First-principles data

| Compound | Symmetry | Case | lab value | Functional | Remark | Result |
|---|---|---|---|---|---|---|
| ordered Hf0.25Ti0.75O2 | Immm | - | - | M08-HX | - | calculated widest gap in the density of states around E_F 6.894 eV; calculated occupied-unoccupied gap 6.894 eV |
| In2AlAs3 | P-3m1 | - | - | DFT-PBEsol | - | lattice parameter a 3.913 Å; cell parameter along the c axis 9.536 Å |
| ordered Cd0.2Hg0.4Zn0.4Se | R3m | (11-20) surface plane, film thickness 8.4 Å | - | PET-MAD-S 1.6 (machine-learned potential) | - | surface energy 0.27 J m-2 |
| γ-VH2 | Fm-3m | W substituting for V, 1 in 16 | - | TM | doubtful: it includes the strain energy of another functional's geometry | substitutional energy 1.50 eV |
| Ti3WRu4 | R-3m | (11-20) surface, 8.6 Å film | - | HSE12s | doubtful: it includes the strain energy of another functional's geometry | surface energy 2.61 J m-2 |
| RuRh3 | I4/mmm | - | - | DFT-HSE06 | - | calculated energy band gap 0.00 eV |
| V3W | Fm-3m | neutral v_V center (next to 4 V and 4 W), 32 atoms per supercell | - | SG4 | - | average DOS within approximately ±0.4 eV of the Fermi level 1.296 states/eV per atom |
| La2Cd2PSbO2 | P4mm | Si_Sb center, substitution level 1/4 | - | DFT-r2SCAN | - | lattice parameter a 4.235 Å; cell parameter along the c axis 9.481 Å; average of the 4 shortest interatomic distances from the doping site 2.725 Å; relative change in volume per atom -1.211 % |
| MgPbSSe | P2/m | Sb_Se center, substitution level 1/8 | - | DFT-r2SCAN | - | calculated widest gap in the density of states around E_F 0.891 eV; calculated occupied-unoccupied gap 0.000 eV |
| K2CuVSe4 | Fddd | (100) surface, 4.2 Å film | - | DFT-HSE06 | - | ionization energy 4.91 eV |
| LaIrAs2 | R-3m | (11-20) surface plane, film thickness 8.1 Å | - | DFT-HSE06 | - | vacuum work function 3.93 eV |
| MgIn2 | Cm | (010) surface, 8.4 Å film | - | DFT-PBEsol | - | vacuum work function 3.61 eV |
| Mg2Pd3Sb | P-3m1 | - | - | PET-OMat-S (machine-learned potential) | - | compression modulus 101 GPa |
| ordered Mg0.5Cd0.5Te | R3m | (11-20) surface plane, film thickness 6.9 Å | - | HSE12 | doubtful: it includes the strain energy of another functional's geometry | surface energy 0.32 J m-2 |
| Zr4AuIn3 | P4/mmm | (110) surface, 8.8 Å film | - | DFT-r2SCAN | - | surface energy 1.39 J m-2 |
| NiAs-type barium oxide | - | Lu_Ba center, 6.25% Lu substitution | undoped BaO (phase not stated): band gap = 3.98 eV (2 K, direct, at X) | DFT-PBEsol | - | calculated widest gap in the density of states around E_F 2.390 eV; calculated occupied-unoccupied gap 0.000 eV |
| MgCd2Te3 | Cc | (010) surface, 13.7 Å film | - | DFT-r2SCAN | - | surface energy 0.32 J m-2 |
| ZrNb3Al2C2 | P3m1 | (11-20) surface plane, film thickness 4.7 Å | - | PET-OMAD-S (machine-learned potential) | - | surface energy 2.52 J m-2 |
| Mn4IrCoSi2 | P-4m2 | Rh_Ir center, substitution level 1/4 | - | DFT-PBEsol | - | substitutional energy -0.11 eV |
| SnGe5Si2 | Amm2 | neutral Ge vacancy (site 3 of 4), 32-atom cell, from the pure elements | - | MACE-MPA-0 (machine-learned potential) | doubtful: a label or description may not fit the structure that was computed | formation energy E_f 0.96 eV |
| Au2In3 | P6_3/mmc | (0001) surface plane, film thickness 19.9 Å | - | WC | doubtful | average DOS within approximately ±0.2 eV of the Fermi level 0.447 states/eV per atom |
| Mg2LaNi9 | R-3m | neutral V_Ni center (site 2 of 3), pure-element reservoirs, 36-atom supercell | - | PET-OMat-S (machine-learned potential) | - | formation energy E_f 0.49 eV |
| BaSO4 (barium sulfate) | Pnma | Sr_Ba center, substitution level 1/8 | - | DFT-PBEsol | - | calculated widest gap in the density of states around E_F 6.168 eV; calculated occupied-unoccupied gap 6.168 eV |
| Pb4S2SeTe | C2/m | (100) surface, 14.0 Å film | - | PET-OMat-S (machine-learned potential) | - | surface energy 0.35 J m-2 |